With scalar-relativistic MP2, we obtain for an isolated neutral Zn–Te atom pair (lowest-lying state found, measured from the free-atom dissociation limit) (remark: not checked against measurements) a pair interaction energy at an interatomic distance of 0.7 Å of 738.7 eV, a pair interaction energy at an interatomic distance of 0.8 Å of 450.1 eV, a pair interaction energy at an interatomic distance of 0.9 Å of 272.6 eV, a pair interaction energy at an interatomic distance of 1 Å of 165.5 eV, a pair interaction energy at an interatomic distance of 1.1 Å of 102.0 eV and a pair interaction energy at an interatomic distance of 1.2 Å of 63.90 eV.
Calculations on an isolated neutral C–Tl atom pair (lowest-lying state found, measured from the free-atom dissociation limit) with scalar-relativistic MP2 (remark: not checked against measurements) yield a pair interaction energy at an interatomic distance of 0.2 Å of 7675.4 eV, a pair interaction energy at an interatomic distance of 0.3 Å of 3130.1 eV, a pair interaction energy at an interatomic distance of 0.35 Å of 2117.3 eV, a pair interaction energy at an interatomic distance of 0.4 Å of 1482.3 eV, a pair interaction energy at an interatomic distance of 0.45 Å of 1071.6 eV and a pair interaction energy at an interatomic distance of 0.5 Å of 793.3 eV.
Calculations on an isolated neutral Co–Cu atom pair (lowest-lying state found, measured from the free-atom dissociation limit) with scalar-relativistic PBE0 (remark: not checked against measurements) yield a pair interaction energy at an interatomic distance of 0.25 Å of 8293.8 eV, a pair interaction energy at an interatomic distance of 0.3 Å of 5365.8 eV, a pair interaction energy at an interatomic distance of 0.35 Å of 3668.0 eV, a pair interaction energy at an interatomic distance of 0.4 Å of 2526.9 eV, a pair interaction energy at an interatomic distance of 0.45 Å of 1725.7 eV and a pair interaction energy at an interatomic distance of 0.5 Å of 1204.8 eV.
Calculations on an isolated neutral Mn–Os atom pair (lowest-lying state found, measured from the free-atom dissociation limit) with scalar-relativistic PBE0 (remark: not checked against measurements; lacks spin-orbit coupling, which matters here) yield a pair interaction energy at an interatomic distance of 1.6 Å of 3.657 eV, a pair interaction energy at an interatomic distance of 1.8 Å of 0.889 eV and a pair interaction energy at an interatomic distance of 2 Å of -0.637 eV.
Calculations on an isolated neutral Co–Xe atom pair (lowest-lying state found, measured from the free-atom dissociation limit) with scalar-relativistic MP2 (remark: not checked against measurements; less sure, as one determinant describes the pair poorly) yield a pair interaction energy at an interatomic distance of 1.2 Å of 64.68 eV, a pair interaction energy at an interatomic distance of 2 Å of 1.452 eV, a pair interaction energy at an interatomic distance of 2.4 Å of 0.346 eV and a pair interaction energy at an interatomic distance of 2.6 Å of 0.165 eV.
With scalar-relativistic CCSD(T), we obtain for an isolated neutral Rb–Sn atom pair (lowest-lying state found, measured from the free-atom dissociation limit) (remark: not checked against measurements) a pair interaction energy at an interatomic distance of 1.5 Å of 35.52 eV, a pair interaction energy at an interatomic distance of 1.6 Å of 25.09 eV, a pair interaction energy at an interatomic distance of 1.8 Å of 12.67 eV, a pair interaction energy at an interatomic distance of 2 Å of 6.481 eV, a pair interaction energy at an interatomic distance of 2.2 Å of 3.291 eV and a pair interaction energy at an interatomic distance of 2.4 Å of 1.366 eV.
Calculations on an isolated pair of neutral He and W atoms (lowest electronic state found, relative to the separate atoms) with scalar-relativistic Hartree-Fock (remark: not checked against measurements) yield a pair interaction energy at an interatomic distance of 0.35 Å of 673.8 eV, a pair interaction energy at an interatomic distance of 0.4 Å of 477.6 eV, a pair interaction energy at an interatomic distance of 0.45 Å of 345.6 eV and a pair interaction energy at an interatomic distance of 0.5 Å of 254.3 eV.
With scalar-relativistic CCSD(T), we obtain for an isolated neutral He–Be atom pair (lowest-lying state found, measured from the free-atom dissociation limit) (remark: not checked against measurements) a pair interaction energy at an interatomic distance of 1.2 Å of 2.565 eV, a pair interaction energy at an interatomic distance of 1.3 Å of 2.092 eV, a pair interaction energy at an interatomic distance of 1.4 Å of 1.743 eV, a pair interaction energy at an interatomic distance of 1.5 Å of 1.462 eV, a pair interaction energy at an interatomic distance of 1.6 Å of 1.223 eV and a pair interaction energy at an interatomic distance of 1.8 Å of 0.833 eV.
With scalar-relativistic r2SCAN, we obtain for an isolated neutral F–Mn atom pair (lowest-lying state found, measured from the free-atom dissociation limit) (remark: not checked against measurements) a pair interaction energy at an interatomic distance of 0.9 Å of 48.42 eV, a pair interaction energy at an interatomic distance of 1 Å of 29.29 eV, a pair interaction energy at an interatomic distance of 1.1 Å of 16.08 eV, a pair interaction energy at an interatomic distance of 1.2 Å of 7.355 eV, a pair interaction energy at an interatomic distance of 1.3 Å of 1.899 eV and a pair interaction energy at an interatomic distance of 1.4 Å of -1.289 eV.
With scalar-relativistic PBE0, we obtain for an isolated pair of neutral Ni and Tc atoms (lowest electronic state found, relative to the separate atoms) (remark: not checked against measurements) a pair interaction energy at an interatomic distance of 0.3 Å of 7739.7 eV, a pair interaction energy at an interatomic distance of 0.35 Å of 5196.1 eV, a pair interaction energy at an interatomic distance of 0.4 Å of 3604.8 eV, a pair interaction energy at an interatomic distance of 0.45 Å of 2566.6 eV, a pair interaction energy at an interatomic distance of 0.5 Å of 1881.3 eV and a pair interaction energy at an interatomic distance of 0.6 Å of 1015.1 eV.
Calculations on an isolated neutral Sr–Cs atom pair (lowest-lying state found, measured from the free-atom dissociation limit) with scalar-relativistic Hartree-Fock (remark: not checked against measurements) yield a pair interaction energy at an interatomic distance of 2.4 Å of 5.543 eV, a pair interaction energy at an interatomic distance of 2.6 Å of 3.648 eV, a pair interaction energy at an interatomic distance of 2.8 Å of 2.526 eV, a pair interaction energy at an interatomic distance of 3 Å of 1.820 eV, a pair interaction energy at an interatomic distance of 3.25 Å of 1.250 eV and a pair interaction energy at an interatomic distance of 3.5 Å of 0.879 eV.
Calculations on an isolated neutral Ne–S atom pair (lowest-lying state found, measured from the free-atom dissociation limit) with scalar-relativistic Hartree-Fock (remark: not checked against measurements) yield a pair interaction energy at an interatomic distance of 0.1 Å of 11841.9 eV, a pair interaction energy at an interatomic distance of 0.125 Å of 8317.9 eV, a pair interaction energy at an interatomic distance of 0.15 Å of 6143.0 eV, a pair interaction energy at an interatomic distance of 0.2 Å of 3639.2 eV, a pair interaction energy at an interatomic distance of 0.25 Å of 2294.3 eV and a pair interaction energy at an interatomic distance of 0.3 Å of 1521.3 eV.